Simulation summary

compound; symmetry; theory; energy of formation [eV per atom]
HfFe2Pd9; P4/mmm, tetragonal; PET-OMat-S (machine-learned potential); -0.36
La3Mg4Y; P4/mmm, tetragonal; r2SCAN; -0.12
NiGe; I4/mmm; LDA; -0.24
IrSF; P3m1; PET-MAD-S 1.6+D3(BJ) (machine-learned potential); -0.95